Computed values

Formula  Symmetry  Theory  L* value  CIELAB a*  CIELAB b*  Metric chroma C*_ab
Sn2Ga2Sr2Ba  #71  r²SCAN  73  -3  -1  3
GaAu4Ag2Ca  #166  r²SCAN  88  0.00  0.00  0.00
AlPtSrBa  #160  r²SCAN+rVV10  79  4  3  5
Eu2Ba2Sb2O  #139  r²SCAN+rVV10  63  -5  -3  6
Pd2PtSb4  C2/m  r²SCAN  83  0.00  0.00  0.00
Rh2FeAl  P4/mmm  r²SCAN  80  0.00  1  1
Ir5MgSc4  #123  r²SCAN  79  2  20  20
Mo5Nb6Ta  #65  r²SCAN  80  1  -1  2
AuNiZr4  #124  r²SCAN  82  2  6  7
Ag2Sn  I4/mmm  r²SCAN  83  -1  -3  3
Pt2Au3Zn4  C2/m  r²SCAN  84  0.00  17  17
In2Au15Y2  #166  r²SCAN  82  1  10  10
Bi3Pt2Te  #164  r²SCAN+rVV10  83  4  1  4
SrLiGe2  #62  r²SCAN  65  4  -4  6
Rh5Y4La  #123  r²SCAN  72  8  5  10
Ga3Ni2Sr2  #12  r²SCAN  75  0.00  1  1
Hf3AuCN  P-3m1  r²SCAN  78  -1  10  10
BiSb4S8  #216  r²SCAN+rVV10  68  -3  -1  4
PdRh2LaB  #123  r²SCAN  79  -2  4  5
In4Y2LaCa  #166  r²SCAN  83  -2  0.00  2
Ba2InGa7  P-4m2  r²SCAN  81  1  -4  5
Ca2PdGe3  P6/mmm  r²SCAN  72  -5  -4  7
BiTiZr  #63  r²SCAN  76  0.00  2  2
Hf2ZnC  R-3m  r²SCAN  70  7  -1  7